DFT (r2SCAN) run on amorphous InGaZnO4 cooled from the melt at 270 K/ps, Zn atom (bonded to 4 O; 3.93 Å from the defect) (the higher in coupling of 2 such) at an O vacancy holding one H (charge +1; as H on metal; the missing O was bonded to 1 In, 1 Ga and 2 Zn; nearest metals Zn at 1.6 Å, In at 2.2 Å, Zn at 2.6 Å, Ga at 3.1 Å and In at 3.4 Å) (remark: such values missed their lab check; a learned potential made the glass; includes a lasting rearrangement of the glass) finished: ⁶⁷Zn quadrupole coupling constant (C_Q) = 33.3 MHz, asymmetry parameter η of the electric field gradient tensor = 0.54
a collision-limit estimate on PBE0-D3(BJ) run on gas-phase reaction TiCl3(OtBu) → TiCl3 + OtBu (remark: not checked against measurements) finished: log10 of the upper-bound first-order rate constant (s⁻¹) in the high-pressure limit at 200 °C = -24.5, log10 of the upper-bound first-order rate constant (s⁻¹) in the high-pressure limit at 300 °C = -16.9, log10 of the upper-bound first-order rate constant (s⁻¹) in the high-pressure limit at 400 °C = -11.6
HSE06-D3(BJ)//r2SCAN+rVV10 run on OH-terminated amorphous HfO2 (6.7 OH nm⁻²), reaction O-H* + HfCp2Me2 → O-Hf(C5H5)2Me* + CH4 (HfCp2Me2 = bis(cyclopentadienyl)dimethylhafnium) at a full inhibitor layer of acetylacetone (enol) (bound by Hacac + OH* → C5H7O2* + H2O; 3.3 per nm²), less one molecule per cell,, 1.19 nm² supercell (remark: not checked against measurements; one patch of a glass that a learned potential made; the separated products may be too high) finished: reaction energy to the fully separated products, referenced to the separated reactants = -0.28 eV
B2GP-PLYP-D3(BJ)//ωB97X-D3(BJ) run on gaseous Co(acac)2⁺, quintet, cation of: bis(acetylacetonato)cobalt finished: electronic energy of the S = 0 state relative to the S = 2 state = 0.48 eV
harmonic transition-state theory on RPBE//rev-vdW-DF2 run on the reaction Mo(HI)(NH)* → Mo(NH)* + HI* on Mo/N-terminated β-Mo2N(001) (remark: the program warned about an electronic state) finished: log10 of the reverse rate constant in s⁻¹ at 300 °C, per site at unit coverages = 11.7
r2SCAN+rVV10 run on EtCOOH adsorbed on bare W(110), coverage 0.88 per nm², intact finished: surface distortion energy = 0.25 eV, distortion energy of the adsorbate, E_dist,ads = 4.03 eV, adsorbate-surface interaction energy E_int at the adsorbed geometry = -6.47 eV, ΔEc,nl on adsorption (nonlocal dispersion term) = -0.51 eV
optB88-vdW//r2SCAN+rVV10 run on OH-terminated amorphous Al2O3 (7.2 OH nm⁻²), reaction MoOF4 → MoOF3* + F* at a full inhibitor layer of bis(dimethylamino)dimethylsilane (bound by SiMe2(NMe2)2 + H* → SiC4H12N* + C2H7N; 1.8 per nm²), 1.11 nm² supercell (remark: not checked against measurements; one patch of a glass that a learned potential made; the slab has a lower form; the top may be a constrained point on the way into the layer) finished: ETS − E(separated reactants) = -0.35 eV, ΔETS, inhibited minus uninhibited surface, each at its best site = 0.19 eV
transition-state theory on r2SCAN+rVV10 run on bare (0001) face of ruthenium, tetrakis(tert-butoxo)hafnium adsorbed on a full inhibitor layer of pyridine (bound by pyridine → pyridine*; 2.5 per nm²), less one molecule per cell,, 1.57 nm² supercell (remark: not checked against measurements; with estimated vibrations) finished: kB T² d ln k_des/dT for molecular desorption at 250 °C = 1.25 eV, log10 of the attempt frequency for molecular desorption in s⁻¹ at 250 °C = 22.1, log10(k_des/s⁻¹) for molecular desorption at 150 °C = 7.2, log10(k_des/s⁻¹) for molecular desorption at 250 °C = 10.1, log10(k_des/s⁻¹) for molecular desorption at 350 °C = 12.0